Formula, Symmetry, System, Theory, Remark, Result
zinc-blende InP, F-43m, "P on In's site next to P on In's site, charge +1, spin 1/2, about C1 symmetry, nucleus: In with 4 P at 2.54 to 2.61 Å, 6.35 Å from the atom with the most spin", r2SCAN on HSE06 geometries, this charge is never the stable one; the isotropic part lacks core polarization; in a test radical the isotropic part was over 25% off the all-electron value, ¹¹⁵In isotropic hyperfine constant 113 MHz; ¹¹⁵In dipolar hyperfine coupling T (A∥ = A_iso + 2T) 5.58 MHz
"hydroxylated α-Al2O3(0001), with 15.3 bridging OH per nm²", -, "surface O atom (bonded to H and 2 Al, and to Sn of the adsorbate; donating 2 H bonds to O; level with the adsorbate-free surface's top heavy atom) beside intact adsorbed SnCl2, coverage 0.73 per nm²", r2SCAN on r2SCAN+rVV10 geometries, -, ground-state partial charge on O from Bader analysis -1.49 e; q_Bader(O) with the core hole (hole charge included) -0.96 e
wurtzite GaN, -, "complex of substitutional Al on the Ga site and substitutional Mn on the Ga site, charge 0, spin 2, about Cs symmetry, nucleus: N with 1 Al at 1.87 Å, 2 Ga at 1.94 Å and 1 Mn at 2.02 Å, 2.02 Å from the atom with the most spin", PBEsol on HSE06 geometries, -, a_iso(¹⁴N) 2.21 MHz; ¹⁴N dipolar HFCC A_dip (A∥ = A_iso + 2A_dip) 0.69 MHz; ¹⁴N nuclear quadrupole coupling constant -1.29 MHz; atomic spin population (Voronoi partitioning) 0.090 electrons
Zn at the Σ3 (112)[1-10] symmetric tilt grain boundary in fcc Ir, -, "substituting for Ir, 5.52 solute atoms per nm²", r2SCAN + Landauer transport, this method missed its lab check on pure metals' clean boundaries; may not be converged, excess specific resistance relative to the clean boundary 0.434 fΩ m²; area-specific resistance 1.01 fΩ m²; mean reflection coefficient for electrons 66.8 %; ballistic Landauer conductance per unit area 0.6627 ×10¹⁵ S/m²
splitting of surface-bound CoCl2 into surface-bound CoCl and Cl on the Al/Co-terminated (110) face of CoAl already carrying 17.6 adsorbed cobalt atoms per square nanometer, -, slab cell with a surface area of 0.91 nm², rev-vdW-DF2, "this method missed its lab check on clean surfaces' barriers; the barrier may be too high, as the path starts above the reactants' lowest state; the clean surface's value is doubtful", ΔETS relative to the clean surface (gas-phase reference for both) -0.60 eV
WSi2, I4/mmm, "S trapped at a vacancy of W, S next to 5 Si", PBEsol on rescaled r2SCAN geometries, not checked against measurements, "interstitial S–vacancy binding energy without zero-point correction (positive = attractive) 4.92 eV; energy released when the vacancy captures an interstitial S atom (positive if exothermic, with r²SCAN zero-point correction) 4.95 eV"
CaMgSi2O6 in the amorphous state, -, "one Ar atom, at one cell's bottleneck, in a ring of 2 Ca, 3 Si and 5 O atoms, centred 1.09 Å from the nearest atom of the undisturbed glass, closest contact Ar to O 2.67 Å", PBE0-D3(BJ) on r2SCAN+rVV10 geometries, not checked against measurements; a learned potential made the glass; bonds of the glass change; a lower path may be missing, "bottleneck energy of the easiest permeation path through the glass, relative to the permeant in vacuum 3.57 eV; overall diffusion barrier along the optimal minimum-energy path (MEP) through the glass, referenced to the lowest-energy site 2.73 eV"
zinc-blende Si0.5Ge0.5, -, "substitutional Hg on the Si site, an ordered alloy, charge -1, spin 1/2, about Cs symmetry, nucleus: Si with 4 Ge at 2.38 to 2.41 Å, 6.2 Å from the atom with the most spin", DFT-HSE06, sensitive to the k-mesh, atomic spin population (Voronoi partitioning) 0.022 electrons; local s-channel spin population (PAW-sphere projection) 0.001 electrons; p-orbital spin population in the atom's PAW sphere 0.009 electrons; d-orbital spin population in the atom's PAW sphere 0.001 electrons